Computed values

## Nd$_2$Cu$_2$O$_2$SeS [P4mm]
DFT-r2SCAN results
effective mass of electrons: 0.40 m_e

## Ba2PdF6 [Cmce]
DFT-r2SCAN results
effective mass of electrons: 25.00 m_e

## TlPuO$_2$(CO$_3$) [P6$_3$/mmc]
DFT-r2SCAN results
effective mass of electrons: 11.00 m_e

## SrBeUN$_3$ [P2$_1$/m]
DFT-r2SCAN results
effective mass of electrons: 5.20 m_e

## BaCaZnTe$_3$ [Cmcm]
r2SCAN+rVV10 results
effective mass of electrons: 0.38 m_e

## CsTaWO$_6$ [Imma]
DFT-r2SCAN results
effective mass of electrons: 2.00 m_e

## KAu$_2$SbS$_4$ [I222]
r2SCAN+rVV10 results
effective mass of electrons: 1.10 m_e

## BaGdAuSe3 [Cmcm]
r2SCAN+rVV10 results
effective mass of electrons: 1.10 m_e

## C$_{12}$H$_{10}$Co$_2$O$_{11}$S$_2$ [C2/c]
r2SCAN+rVV10 results
effective mass of electrons: 5.60 m_e

## BiSbBr$_6$ [C2]
r2SCAN+rVV10 results
effective mass of electrons: 0.71 m_e

## Rb$_2$GeCl$_2$F$_4$ [C2/m]
DFT-r2SCAN results
effective mass of electrons: 0.78 m_e

## KLiCoCl4 [P21/m]
r2SCAN+U+rVV10 results
effective mass of electrons: 35.00 m_e

## AuScO3 [Cmmm]
DFT-r2SCAN results
effective mass of electrons: 3.50 m_e

## K$_2$ReOBr$_5$ [I4mm]
r2SCAN+rVV10 results
effective mass of electrons: 2.70 m_e

## TlRhMo$_2$O$_8$ [P-3m1]
DFT-r2SCAN results
effective mass of electrons: 3.00 m_e

## CsScP2Se7 [C2]
r2SCAN+rVV10 results
effective mass of electrons: 0.55 m_e

## KBC$_9$N$_3$F$_5$ [P2$_1$/c]
DFT-r2SCAN results
effective mass of electrons: 1.40 m_e

## TlDy2CuS4 [Cmcm]
DFT-r2SCAN results
effective mass of electrons: 0.64 m_e

## AgMnRhCl$_6$ [P-31c]
r2SCAN+U results
effective mass of electrons: 2.70 m_e

## (N2H5)(H2PO4) [P212121]
r2SCAN+rVV10 results
effective mass of electrons: 0.72 m_e

## KInTi2O6 [C2/c]
DFT-r2SCAN results
effective mass of electrons: 4.00 m_e

## KYMnSe3 [Cmcm]
r2SCAN+rVV10 results
effective mass of electrons: 3.10 m_e

## PdTeIBr [P-1]
r2SCAN+rVV10 results
effective mass of electrons: 0.48 m_e

## CsLiMnCl$_6$ [P312]
r2SCAN+U+rVV10 results
effective mass of electrons: 8.80 m_e

## CoHfF6 [C2/m]
r2SCAN+U+rVV10 results
effective mass of electrons: 24.00 m_e

## ordered BaBr$_{1.5}$Cl$_{0.5}$ [Pn-3m]
r2SCAN+rVV10 results
effective mass of electrons: 0.77 m_e

## C12H17Cl3N2Pd [P-1]
r2SCAN+rVV10 results
effective mass of electrons: 12.00 m_e

## Tl$_2$HfBr$_2$Cl$_4$ [C2/m]
r2SCAN+rVV10 results
effective mass of electrons: 2.00 m_e

## C$_{19}$H$_{15}$BBrNO$_2$ [P-1]
r2SCAN+rVV10 results
effective mass of electrons: 7.00 m_e

## KBaHI$_2$ [P4/nmm]
r2SCAN+rVV10 results
effective mass of electrons: 0.64 m_e

## RbAmO$_3$ [Pm-3m]
DFT-r2SCAN results
effective mass of electrons: 2.90 m_e

## CsTl$_2$In$_3$F$_{12}$ [R-3m]
DFT-r2SCAN results
effective mass of electrons: 0.72 m_e